Calculated properties

According to PBE0-D3(BJ), the gas-phase reaction In(iPr-amd) → In + iPr-amd (iPr-amd: N,N'-diisopropylacetamidinato) has a shortest In–N bond distance to the departing ligand in the reactant of 2.319 Å, a longest indium-nitrogen distance to the departing ligand in the reactant of 2.325 Å, a summed Wiberg-Mayer bond order to the departing ligand of 0.96, a Bader charge of the leaving ligand in the reactant of -0.65 e and an electronic dissociation energy to unrelaxed fragments of 357 kJ/mol.

According to PBE0-D3(BJ), the gas-phase reaction In(iPr-amd)3 → In(iPr-amd)2 + iPr-amd (iPr-amd: N,N'-diisopropylacetamidinato) has a shortest In–N bond distance to the departing ligand in the reactant of 2.250 Å, a longest indium-nitrogen distance to the departing ligand in the reactant of 2.266 Å, a summed Wiberg-Mayer bond order to the departing ligand of 0.86, a Bader charge of the leaving ligand in the reactant of -0.60 e and an electronic dissociation energy to unrelaxed fragments of 375 kJ/mol.